Calculated properties

[r²SCAN+rVV10] rhombohedral S8SnTl3Y3 in R-3m, no. 166: ΔE_f = -1.46 eV/atom
[r2SCAN] tetragonal Pd5SeTl in P4/mmm, no. 123: ΔE_f = -0.26 eV/atom
[r²SCAN+rVV10] monoclinic AcNa2PmSe4 in P2/m, no. 10: ΔE_f = -1.97 eV/atom
[r2SCAN] CaIn2ZrO6 in R3: ΔE_f = -2.66 eV/atom
[r²SCAN+U] rhombohedral Cu3Li3MnO8 in R-3m, no. 166: ΔE_f = -1.37 eV/atom
[r2SCAN] PdSe in R3m: ΔE_f = -0.33 eV/atom
[r2SCAN] K2Nb3O5Cl7 in C2/c: ΔE_f = -2.31 eV/atom
[r²SCAN+rVV10] orthorhombic Ba2GaInSe5 in Cmc2_1, no. 36: ΔE_f = -1.50 eV/atom
[r²SCAN+rVV10] triclinic C6H8AgIN2 in P-1, no. 2: ΔE_f = -0.09 eV/atom
[r2SCAN] Li2ErTmS4 in P2/m: ΔE_f = -2.14 eV/atom
[r2SCAN] trigonal F6LaLiSr in P3, no. 143: ΔE_f = -4.08 eV/atom
[r²SCAN+rVV10] tetragonal CdRb2Se4Sn in I-42m, no. 121: ΔE_f = -1.01 eV/atom